First-principles data

Compound & Case & Method & Remark & Base-10 logarithm of the unimolecular rate constant from the adsorbed state in s⁻¹ at 400 °C \\
\hline
amorphous SiO$_2$ surface with an OH density of 4.1 nm⁻² & reaction [C2H3O2]* + MoO2Br2 → Br* + [C2H3O2]MoO2Br at a full inhibitor layer of acetic acid (bound by AcOH + OH* → C2H3O2* + H2O; 3.4 per nm²), 1.45 nm² cell, gas at 10 Pa & transition-state theory on optB88-vdW//r2SCAN+rVV10 & not checked against measurements; a higher saddle may lie on the way; an unconfirmed saddle; one patch of a glass that a learned potential made; the slab has a lower form; with estimated vibrations & -0.4 \\